Computed values

- monoclinic Fe2OsBr8 (C2/m, #12): r2SCAN+U+rVV10 shifted to the HSE06 gap calculated energy difference ΔE (absorption onset minus band gap) 0.25 eV, optical absorption edge at 10 μm⁻¹ (direct transitions only) 1.52 eV, optical absorption coefficient for vertical transitions at a wavelength of 589 nm 4.6 per μm, limiting efficiency of a 0.5-micrometre-thick solar cell based on the direct absorption spectrum 23.8 %
- tetragonal Sr2MgIr3Sb4 (P-4m2, #115): r²SCAN density of electronic states at ε_F 0.47 per eV per atom
- CsAcTiS4 (P21/m): r2SCAN+rVV10 ⟨V_Bader⟩(Cs) 39.2 Å3, ⟨V_Bader⟩(Ac) 24.7 Å3, ⟨V_Bader⟩(Ti) 9.9 Å3, ⟨V_Bader⟩(S) 34.6 Å3
- Nb2VRu9 (P4/mmm): r²SCAN plasma frequency ω_p 6.87 eV, rms band velocity at the Fermi level 4.95 ×10⁵ m/s, ρ_0 × λ 5.62 ×10⁻¹⁶ Ω m², lowest free-carrier plasma energy 5.89 eV, ħω_p (max) 7.31 eV, ρλ along the most favorable axis 5.00 ×10⁻¹⁶ Ω m²
- monoclinic AgBi4S7 (Cm, #8): r2SCAN+rVV10 mass per unit volume 6.61 g/cm3
- orthorhombic Y7AlS5 (Cmcm, #63): r²SCAN electron count per formula unit in the interstitial region 0.17
- monoclinic Ti4Zn5Ga (C2/m, #12): r²SCAN N_3d(E_F) of Ti in states/(eV·Ti atom) 0.78, N_3d(E_F) of Zn in states/(eV·Zn atom) 0.011, N_4s(E_F) of Ga in states/(eV·Ga atom) 0.009, N_4p(E_F) of Ga in states/(eV·Ga atom) 0.19
- hexagonal CaGa2P2 (P63/mmc, #194): r²SCAN ⟨V_Bader⟩(Ca) 13.5 Å3, ⟨V_Bader⟩(Ga) 17.5 Å3, ⟨V_Bader⟩(P) 28.1 Å3